DFT results

Sc6GeSe5 (C2/m) | r2SCAN+rVV10 | elongation of the crystal's equilibrium form: 1 | particle flatness (Wulff model): 1.004 | area-weighted mean surface energy from the Wulff construction: 0.77 J/m2 | energy of formation of a 5 nm nanocrystal: -1.603 eV atom⁻¹ | sphericity of the Wulff shape: 0.81
Ni3Pd4 (C2/m) | DFT-r2SCAN | elongation of the crystal's equilibrium form: 1.004 | particle flatness (Wulff model): 1.01 | area-weighted mean surface energy from the Wulff construction: 1.63 J/m2 | energy of formation of a 5 nm nanocrystal: 0.209 eV atom⁻¹ | sphericity of the Wulff shape: 0.92
Hf3Ta3N (Fd-3m) | DFT-r2SCAN | elongation of the crystal's equilibrium form: 1 | particle flatness (Wulff model): 1 | fractional area of the dominant set of symmetry-equivalent faces on the Wulff polyhedron: 47 % | area-weighted mean surface energy from the Wulff construction: 2.053 J/m2 | energy of formation of a 5 nm nanocrystal: -0.222 eV atom⁻¹ | sphericity of the Wulff shape: 0.96
InHf3N2 (P63/mmc) | DFT-r2SCAN | elongation of the crystal's equilibrium form: 1.13 | particle flatness (Wulff model): 1 | fractional area of the dominant set of symmetry-equivalent faces on the Wulff polyhedron: 51 % | area-weighted mean surface energy from the Wulff construction: 1.723 J/m2 | energy of formation of a 5 nm nanocrystal: -1.165 eV atom⁻¹ | sphericity of the Wulff shape: 0.94
Ca6Sn2O (Fm-3m) | r2SCAN+rVV10 (remark: with most of the surface rearranged) | elongation of the crystal's equilibrium form: 1 | particle flatness (Wulff model): 1 | fractional area of the dominant set of symmetry-equivalent faces on the Wulff polyhedron: 86 % | area-weighted mean surface energy from the Wulff construction: 0.845 J/m2 | energy of formation of a 5 nm nanocrystal: -1.081 eV atom⁻¹ | sphericity of the Wulff shape: 0.93
Sr9Sn3N2 (P-3m1) | r2SCAN+rVV10 | elongation of the crystal's equilibrium form: 1 | particle flatness (Wulff model): 1.121 | fractional area of the dominant set of symmetry-equivalent faces on the Wulff polyhedron: 29 % | area-weighted mean surface energy from the Wulff construction: 0.70 J/m2 | energy of formation of a 5 nm nanocrystal: -0.657 eV atom⁻¹ | sphericity of the Wulff shape: 0.94
Ta2PtS7 (C2/m) | r2SCAN+D4 | elongation of the crystal's equilibrium form: 1.53 | particle flatness (Wulff model): 3.05 | fractional area of the dominant set of symmetry-equivalent faces on the Wulff polyhedron: 65 % | area-weighted mean surface energy from the Wulff construction: 0.28 J/m2 | energy of formation of a 5 nm nanocrystal: -0.804 eV atom⁻¹ | sphericity of the Wulff shape: 0.66
hexagonal niobium diboride | DFT-r2SCAN | elongation of the crystal's equilibrium form: 1 | particle flatness (Wulff model): 1.04 | fractional area of the dominant set of symmetry-equivalent faces on the Wulff polyhedron: 100 % | area-weighted mean surface energy from the Wulff construction: 1.807 J/m2 | energy of formation of a 5 nm nanocrystal: -0.612 eV atom⁻¹ | sphericity of the Wulff shape: 0.88
CdBiAs (C2/m) | r2SCAN+rVV10 | elongation of the crystal's equilibrium form: 1.07 | particle flatness (Wulff model): 1.046 | fractional area of the dominant set of symmetry-equivalent faces on the Wulff polyhedron: 30 % | area-weighted mean surface energy from the Wulff construction: 0.49 J/m2 | energy of formation of a 5 nm nanocrystal: 0.150 eV atom⁻¹ | sphericity of the Wulff shape: 0.92
LiRhBi2 (P-3m1) | DFT-r2SCAN (remark: with most of the surface rearranged) | elongation of the crystal's equilibrium form: 1 | particle flatness (Wulff model): 1.2 | fractional area of the dominant set of symmetry-equivalent faces on the Wulff polyhedron: 87 % | area-weighted mean surface energy from the Wulff construction: 0.503 J/m2 | energy of formation of a 5 nm nanocrystal: -0.223 eV atom⁻¹ | sphericity of the Wulff shape: 0.91
Mg15Cd (P-6m2) | DFT-r2SCAN | elongation of the crystal's equilibrium form: 1 | particle flatness (Wulff model): 1.05 | fractional area of the dominant set of symmetry-equivalent faces on the Wulff polyhedron: 43 % | area-weighted mean surface energy from the Wulff construction: 0.69 J/m2 | energy of formation of a 5 nm nanocrystal: 0.108 eV atom⁻¹ | sphericity of the Wulff shape: 0.93
MgO2 (Pa-3) | DFT-r2SCAN | elongation of the crystal's equilibrium form: 1 | particle flatness (Wulff model): 1 | fractional area of the dominant set of symmetry-equivalent faces on the Wulff polyhedron: 100 % | area-weighted mean surface energy from the Wulff construction: 1.05 J/m2 | energy of formation of a 5 nm nanocrystal: -1.798 eV atom⁻¹ | sphericity of the Wulff shape: 0.806
CdGa2SnAs4 (I-42m) | r2SCAN+rVV10 | elongation of the crystal's equilibrium form: 1 | particle flatness (Wulff model): 1.016 | fractional area of the dominant set of symmetry-equivalent faces on the Wulff polyhedron: 44 % | area-weighted mean surface energy from the Wulff construction: 0.76 J/m2 | energy of formation of a 5 nm nanocrystal: -0.136 eV atom⁻¹ | sphericity of the Wulff shape: 0.94
DyCr4Al8 (I4/mmm) | DFT-r2SCAN | elongation of the crystal's equilibrium form: 1.02 | particle flatness (Wulff model): 1 | fractional area of the dominant set of symmetry-equivalent faces on the Wulff polyhedron: 29 % | area-weighted mean surface energy from the Wulff construction: 1.63 J/m2 | energy of formation of a 5 nm nanocrystal: -0.102 eV atom⁻¹ | sphericity of the Wulff shape: 0.96
CuAsSe (Pnma) | DFT-r2SCAN | elongation of the crystal's equilibrium form: 1.03 | particle flatness (Wulff model): 1.063 | fractional area of the dominant set of symmetry-equivalent faces on the Wulff polyhedron: 21 % | area-weighted mean surface energy from the Wulff construction: 0.42 J/m2 | energy of formation of a 5 nm nanocrystal: -0.102 eV atom⁻¹ | sphericity of the Wulff shape: 0.94
ZrTaC2 (R-3m) | DFT-r2SCAN | elongation of the crystal's equilibrium form: 1.01 | particle flatness (Wulff model): 1 | fractional area of the dominant set of symmetry-equivalent faces on the Wulff polyhedron: 100 % | area-weighted mean surface energy from the Wulff construction: 1.67 J/m2 | energy of formation of a 5 nm nanocrystal: -0.712 eV atom⁻¹ | sphericity of the Wulff shape: 0.81
ScGe3 (Cmcm) | r2SCAN+rVV10 | elongation of the crystal's equilibrium form: 1.05 | particle flatness (Wulff model): 1.05 | fractional area of the dominant set of symmetry-equivalent faces on the Wulff polyhedron: 29 % | area-weighted mean surface energy from the Wulff construction: 1.197 J/m2 | energy of formation of a 5 nm nanocrystal: -0.248 eV atom⁻¹ | sphericity of the Wulff shape: 0.96
Zr5Al3C (P63/mcm) | DFT-r2SCAN | elongation of the crystal's equilibrium form: 1.05 | particle flatness (Wulff model): 1 | fractional area of the dominant set of symmetry-equivalent faces on the Wulff polyhedron: 31.5 % | area-weighted mean surface energy from the Wulff construction: 1.82 J/m2 | energy of formation of a 5 nm nanocrystal: -0.305 eV atom⁻¹ | sphericity of the Wulff shape: 0.97
YPdGa2 (Cmcm) | DFT-r2SCAN | elongation of the crystal's equilibrium form: 1.03 | particle flatness (Wulff model): 1.09 | fractional area of the dominant set of symmetry-equivalent faces on the Wulff polyhedron: 34 % | area-weighted mean surface energy from the Wulff construction: 1.34 J/m2 | energy of formation of a 5 nm nanocrystal: -0.664 eV atom⁻¹ | sphericity of the Wulff shape: 0.95
MgTa2N3 (P63/mcm) | DFT-r2SCAN | elongation of the crystal's equilibrium form: 1.18 | particle flatness (Wulff model): 1 | fractional area of the dominant set of symmetry-equivalent faces on the Wulff polyhedron: 36 % | area-weighted mean surface energy from the Wulff construction: 2.53 J/m2 | energy of formation of a 5 nm nanocrystal: -1.202 eV atom⁻¹ | sphericity of the Wulff shape: 0.96
C15 ZrCo2 (Fd-3m) | DFT-r2SCAN | elongation of the crystal's equilibrium form: 1 | particle flatness (Wulff model): 1 | area-weighted mean surface energy from the Wulff construction: 2.344 J/m2 | energy of formation of a 5 nm nanocrystal: 0.034 eV atom⁻¹ | sphericity of the Wulff shape: 0.99
Fe6Co (R-3m) | r2SCAN+rVV10 | elongation of the crystal's equilibrium form: 1.01 | particle flatness (Wulff model): 1 | area-weighted mean surface energy from the Wulff construction: 2.97 J/m2 | energy of formation of a 5 nm nanocrystal: 0.188 eV atom⁻¹ | sphericity of the Wulff shape: 0.98
Mn2FeTaO6 (R3) | r2SCAN+U | elongation of the crystal's equilibrium form: 1
Cu8Ge3 (C2/m) | r2SCAN+rVV10 | elongation of the crystal's equilibrium form: 1.08 | particle flatness (Wulff model): 1.06 | fractional area of the dominant set of symmetry-equivalent faces on the Wulff polyhedron: 38 % | area-weighted mean surface energy from the Wulff construction: 1.212 J/m2 | energy of formation of a 5 nm nanocrystal: 0.170 eV atom⁻¹ | sphericity of the Wulff shape: 0.92
ScHf5N3 (C2/m) | DFT-r2SCAN | elongation of the crystal's equilibrium form: 1.02 | particle flatness (Wulff model): 1.03 | area-weighted mean surface energy from the Wulff construction: 2.105 J/m2 | energy of formation of a 5 nm nanocrystal: -1.088 eV atom⁻¹ | sphericity of the Wulff shape: 0.94
Ti4AgGaC2 (P63/mmc) | DFT-r2SCAN | elongation of the crystal's equilibrium form: 1 | particle flatness (Wulff model): 1.46 | fractional area of the dominant set of symmetry-equivalent faces on the Wulff polyhedron: 41 % | area-weighted mean surface energy from the Wulff construction: 1.622 J/m2 | energy of formation of a 5 nm nanocrystal: -0.491 eV atom⁻¹ | sphericity of the Wulff shape: 0.86
Sc4GeS3 (I4/mmm) | r2SCAN+rVV10 | elongation of the crystal's equilibrium form: 1.06 | particle flatness (Wulff model): 1 | area-weighted mean surface energy from the Wulff construction: 0.876 J/m2 | energy of formation of a 5 nm nanocrystal: -1.743 eV atom⁻¹ | sphericity of the Wulff shape: 0.81
Sr4Cu2O7 (P21/c) | DFT-r2SCAN | elongation of the crystal's equilibrium form: 1.2 | particle flatness (Wulff model): 1.262 | fractional area of the dominant set of symmetry-equivalent faces on the Wulff polyhedron: 39 % | area-weighted mean surface energy from the Wulff construction: 0.87 J/m2 | energy of formation of a 5 nm nanocrystal: -2.092 eV atom⁻¹ | sphericity of the Wulff shape: 0.85
Y4Zn3Al (Pmmm) | DFT-r2SCAN | elongation of the crystal's equilibrium form: 1.01 | particle flatness (Wulff model): 1 | area-weighted mean surface energy from the Wulff construction: 1.208 J/m2 | energy of formation of a 5 nm nanocrystal: -0.185 eV atom⁻¹ | sphericity of the Wulff shape: 0.95
scheelite strontium tungstate | r2SCAN+rVV10 | elongation of the crystal's equilibrium form: 1 | particle flatness (Wulff model): 1.156 | fractional area of the dominant set of symmetry-equivalent faces on the Wulff polyhedron: 37 % | area-weighted mean surface energy from the Wulff construction: 0.79 J/m2 | energy of formation of a 5 nm nanocrystal: -2.832 eV atom⁻¹ | sphericity of the Wulff shape: 0.94
FeGeSbO6 (P-31c) | r2SCAN+U | elongation of the crystal's equilibrium form: 1 | particle flatness (Wulff model): 1.25 | area-weighted mean surface energy from the Wulff construction: 1.10 J/m2 | energy of formation of a 5 nm nanocrystal: -1.604 eV atom⁻¹ | sphericity of the Wulff shape: 0.94
Nd4ZnTe3 (Cmmm) | r2SCAN+rVV10 | elongation of the crystal's equilibrium form: 1.03 | particle flatness (Wulff model): 1.049 | fractional area of the dominant set of symmetry-equivalent faces on the Wulff polyhedron: 67 % | area-weighted mean surface energy from the Wulff construction: 0.70 J/m2 | energy of formation of a 5 nm nanocrystal: -1.163 eV atom⁻¹